Simulation summary

SOGGA11 run on Cu4ZnSn (space group P-1) finished: average DOS within approximately ±0.2 eV of the Fermi level = 0.255 states/eV per atom
DFT-r2SCAN run on Nb3V2Te4 (space group Cm, monoclinic) finished: average DOS within approximately ±0.2 eV of the Fermi level = 0.794 states/eV per atom
DFT-r2SCAN run on ordered In0.5Ga0.5Bi (space group I-42d, tetragonal), biaxially strained by +1.2% in the (001) plane finished: average DOS within approximately ±0.2 eV of the Fermi level = 0.051 states/eV per atom, strain energy per atom = 1.631 meV atom⁻¹, ⟨σ_∥⟩ (tension positive) = 0.628 GPa
AM05 run on Sr3Ga2As4 (space group C2/m, monoclinic), ε_[010] = +1%, uniaxial finished: average DOS within approximately ±0.2 eV of the Fermi level = 0.081 states/eV per atom